First-principles data

When 2-MnP4 in P-1 is calculated with r2SCAN meta-GGA, the formation energy is -0.35 eV per atom.

When YIrF$_7$(100) in P2$_1$/c (terminated by F over F, from the bulk band edges) is calculated with r2SCAN meta-GGA, the ionization energy is 7.96 eV.

We ran PBE0 on N on O's site next to interstitial Li in alpha-quartz SiO2 in P3221 (remark: the host may rearrange around N_O–Li_i(-2); some electrons of N_O–Li_i(-2) may be the host's own) and found that its transition level above valence band (0/-2) is 8.00 eV.

We ran HSE06 hybrid DFT on Sr$_3$Cu$_2$Sc$_2$O$_5$S$_2$(103) in I4/mmm (terminated by ScO (out of CuScO$_2$) over O, from the bulk band edges) and found that its ionization energy is 3.99 eV.

When Al on Ga's site next to Fe on Ga's site in beta-Ga2O3 in C2/m is calculated with HSE06 hybrid DFT, the binding energy (positive if they attract) (Al_Ga(0) + Fe_Ga(+1) → Al_Ga–Fe_Ga(+1)) is 0.01 eV, the binding energy (positive if they attract) (Al_Ga(0) + Fe_Ga(0) → Al_Ga–Fe_Ga(0)) is 0.02 eV and the binding energy (positive if they attract) (Al_Ga(0) + Fe_Ga(-1) → Al_Ga–Fe_Ga(-1)) is 0.04 eV.

We ran r2SCAN+rVV10 on paired Cd-on-Te and Te-on-Cd antisites in Cd$_4$Te$_3$Se in P-43m (charge: 0) (remark: ends as another defect, in which an exchanged atom lies far from the site that it was given) and found that its energy to exchange two nearby atoms is 4.13 eV.

We ran r2SCAN with HSE06 band edges on La on Sr's site in SrTiO3 in R-3c (remark: By its imaginary polar vibration the perfect crystal would distort at 0 K, and these numbers are for the undistorted form) and found that its transition level above valence band (+1/0) is 3.40 eV and its transition level below conduction band (+1/0) is 0.00 eV.

When CH$_3$NH$_3$AsO$_2$·H$_2$O(100) in P2$_1$ (terminated by half a plane of H over half a plane of H, C (out of CN), N (out of CN), half a plane of H, half a plane of H and O) is calculated with r2SCAN+rVV10, the surface energy is 0.25 J/m².

When F migration by the interstitial mechanism in Y2O3 (bixbyite, charge -1) is calculated with RPA+ on HSE06's orbitals (remark: this method missed its lab check), the migration barrier (in all three dimensions) is 1.97 eV.

We ran DD-RSH-CAM on a Te self-interstitial in Sc$_2$TeS$_2$ in Immm (remark: further charges may be stable) and found that its transition level above valence band (+4/0) is 0.12 eV and its transition level below conduction band (+4/0) is 1.65 eV.

When a La-on-Ca substitution in double perovskite Ba$_2$CaTeO$_6$ (in the growth limit that most favours this defect) is calculated with r2SCAN with HSE06 band edges, the formation energy with Fermi level at valence band top (charge +1) is -2.70 eV and the formation energy with Fermi level at valence band top (charge -1) is 6.38 eV.

We ran r2SCAN meta-GGA on a neutral P monovacancy in Mg$_2$GaPN$_4$ in Pmn2$_1$ (under phosphorus-rich conditions) and found that its unrelaxed formation energy is 13.85 eV and its change of net moment is 1 μB.

We ran r2SCAN with HSE06 band edges on a C-on-O substitution in Ag$_3$BO$_3$ in R-3c (atomic chemical potentials pinned by the products of host decomposition) and found that its formation energy with Fermi level at valence band top (charge -2) is 13.18 eV.

When CaIn$_2$As$_2$(10-14) in R-3m (terminated by In over As) is calculated with r2SCAN+rVV10, the calculated gap at face is 0.30 eV.

We ran r2SCAN meta-GGA on an electron trapped by its own lattice distortion in BeZnSi$_2$As$_4$ in I-4 (remark: no self-trapped carrier was found) and found that its trapping energy is 0.00 eV.

We ran r2SCAN meta-GGA on a neutral Sr monovacancy in Sr$_2$Pd in Pnma (Sr-rich growth conditions, 4c site at fractional coordinates (0.02, 0.25, 0.17)) and found that its formation energy is 0.53 eV.

When a C-on-O substitution in Ba$_3$Sb$_2$O in Pbam (in the growth limit that most favours this defect) is calculated with r2SCAN+rVV10 with HSE06 band edges (remark: further charges may be stable), the formation energy with Fermi level in mid gap is 4.47 eV.

We ran r2SCAN meta-GGA on V$_6$O$_{11}$(001) in P-1 (terminated by O over O and 2 V) and found that its work function is 4.76 eV.

When C$_5$H$_6$O$_6$U(010) in P2$_1$/c (terminated by H over H, H, HC (out of H$_3$C), O, O (out of CO), half a plane of C, half a plane of C, half a plane of C, C (out of CO), 2 H (out of H$_3$C), 2 O and O) is calculated with r2SCAN+rVV10, the tensile surface stress averaged over directions is 0.3 N/m.

We ran r2SCAN+rVV10 on Al$_2$SeS$_2$(110) in I4$_1$md (terminated by Al over half a plane of S and Se, from the bulk band edges) and found that its electron affinity is 2.89 eV.

When CaSn$_2$O$_4$(110) in Imma (terminated by half a plane of Sn over O, from the bulk band edges) is calculated with HSE06 hybrid DFT, the ionization energy is 4.58 eV.

When a random alloy of Hf0.25Zr0.75B2 in P6/mmm is calculated with r2SCAN meta-GGA, the mean nearest neighbour distances (Hf–B) is 2.53 Å and the mean nearest neighbour distances (Zr–B) is 2.54 Å.

We ran r2SCAN meta-GGA on ZnRhF$_5$(110) in C2/c (terminated by Zn over F) and found that its filled surface states above valence top is 0.46 eV and its tensile surface stress averaged over directions is -0.6 N/m.

When C on O's site in Sc2WO6 in P42/mnm (site 8j at 0.31 0.31 0.35, in the growth that favours it most) is calculated with r2SCAN with HSE06 band edges (remark: further charges may be stable), the formation energy with Fermi level at valence band top (charge -2) is 10.11 eV.